{"compound": "Cr4ZnC2P", "space_group": "P-6m2", "method": "r2SCAN", "elastic constant C11 [GPa]": 205, "elastic constant C12 [GPa]": 109, "elastic constant C13 [GPa]": 62.8, "elastic constant C33 [GPa]": 220, "elastic constant C44 [GPa]": 96.4}
{"compound": "orthorhombic Ni2YSr3O8", "space_group": "No. 38", "method": "HSE06", "magnitude of the largest Ni magnetic moment within atomic spheres [Bohr magnetons]": 0.94, "magnitude of the largest O magnetic moment within atomic spheres [Bohr magnetons]": 0.16}
{"compound": "wittichenite-type Cu3SbS3", "method": "r2SCAN", "Vzz(Sb) [×10²¹ V/m²]": -24.9, "(Vxx − Vyy)/Vzz at the Sb site": 0.08, "Sb quadrupolar coupling constant CQ (absolute value) [MHz]": 327, "max. NQR freq. (Sb) [MHz]": 97.9}
{"compound": "orthorhombic Fe2U3Si7", "space_group": "No. 65", "method": "r2SCAN", "ρλ along the worst axis [×10⁻¹⁶ Ω m²]": 74.4}